Simulation summary

crystal & system & method & remark & polarization switching barrier [meV per 4-atom cell] \\
\hline
monolayer GeSe (SnS type) & at -4% biaxial strain, uniform polarization reversal at fixed lattice & PBEsol & not checked against measurements & 1.94 \\
an SnS-type monolayer of SnTe & uniform polarization reversal at fixed lattice & r²SCAN & not checked against measurements & 30.26 \\
monolayer GeS (SnS type) & at +2% biaxial strain, uniform polarization reversal at fixed lattice & r²SCAN+rVV10 & not checked against measurements & 638.73 \\